Within DFT-r2SCAN, Ru₄Ga₃Ge [Pmmm] is found to have a bare plasma frequency ωpl of 6.68 eV, a root-mean-square Fermi velocity of 5.34 ×10⁵ m/s, a ρλ of 7.30 ×10⁻¹⁶ Ω m², a lowest plasma frequency ωp of 6.19 eV, a largest principal plasma frequency of 6.95 eV and a best-axis ρλ of 6.71 ×10⁻¹⁶ Ω m².
Zr₃Mn₃Ge₂Si [P6̄2m] was studied in DFT-r2SCAN, where its reflectivity (450 nm) equals 43 %, its reflectivity (550 nm) equals 53 %, its reflectivity (633 nm) equals 53 % and its reflectivity (650 nm) equals 54 %.
Within DFT-r2SCAN, cubic CuIr₂S₄ is found to have a shear modulus G of 50.5 GPa, a modulus of elasticity of 133 GPa, a Poisson coefficient of 0.32, a D_calc of 8.00 g/cm3, an inverse volume compressibility of 125 GPa and an A^U of 0.00. Measurements on it find a density of 7.84 g/cm³ (cuproiridisite).
Within DFT-r2SCAN, Bi2SiO5 [Cmc21] is found to have a mean Bader effective charge QB of Bi of 2.00 e, a mean Bader effective charge QB of Si of 3.32 e and a mean Bader effective charge QB of O of -1.46 e.
double perovskite Sr₂ErRuO₆ was studied in DFT-r2SCAN, where its C44 equals 72.2 GPa, its C55 equals 66.1 GPa, its C66 equals 97.6 GPa, its C15 equals -3.0 GPa, its C25 equals 1.7 GPa and its C35 equals -0.5 GPa.
NiRhGe₂ [Pmc2₁] was studied in DFT-r2SCAN, where its C44 equals 110 GPa, its C55 equals 107 GPa and its C66 equals 85.9 GPa.
Within DFT-r2SCAN, Na₄PbCe₃S₈ [R3̄m] is found to have a density of states at the Fermi level with spin-orbit coupling of 0.93 per eV per atom.
Within DFT-r2SCAN, RhCu5Au2 [I4/mmm] is found to have an unscreened free-electron (Drude) plasma energy of 4.26 eV, a minimum unscreened plasma energy over polarizations of 4.14 eV, a −ε′/ε″ (633 nm) of 0.68, an absorptance averaged over the solar spectrum in the opaque limit of 31 %, a light transmittance τv of a 10 nm layer of 25 % and a width of the hyperbolic region of 0.00 eV.
Within DFT-r2SCAN, ZrRhSn [P-62m] is found to have a shear modulus G of 61.1 GPa, a modulus of elasticity of 162 GPa, a Poisson coefficient of 0.33, a D_calc of 9.11 g/cm3, an inverse volume compressibility of 155 GPa and an A^U of 0.35.
(NO₂)ClO₄ [C2/c] was studied in r²SCAN+rVV10, where its E(VB) − E(VB−1) equals 0.00 eV.
Within DFT-r2SCAN, AgPtSbO₆ [P3̄1c] is found to have a cell volume per atom of 12.1 Å3/atom.
CeNiPdP₂ [P4/nmm] was studied in DFT-r2SCAN, where its formation energy equals -1.09 eV per atom.
The 121Sb Mössbauer spectrum of Ti5FeSb3 [P63/mcm] was studied in DFT-r2SCAN, where its Sb IS vs. InSb equals 1.95 mm/s, its electric quadrupole interaction parameter eQV_zz for antimony equals 3.29 mm/s, its Vzz at the Sb nucleus equals -7.51 ×10²¹ V/m² and its electric field gradient asymmetry η at the antimony nucleus equals 0.44.
Within DFT-r2SCAN, SrCaCu₄ [Immm] is found to have a perceptual lightness L* of 79, an a* coordinate in CIELAB color space of -2, a b* of 3 and a chroma C* of 4.
C₇H₅BF₂O₃ [P2₁/c] was studied in r²SCAN+rVV10, where its E(VB) − E(VB−1) equals 0.00 eV.
C14H30N4O10 [P-1] was studied in r²SCAN+rVV10, where its C24 equals -1.9 GPa, its C25 equals 0.3 GPa, its C26 equals 2.6 GPa, its C34 equals -0.1 GPa, its C35 equals 9.2 GPa and its C36 equals 1.7 GPa.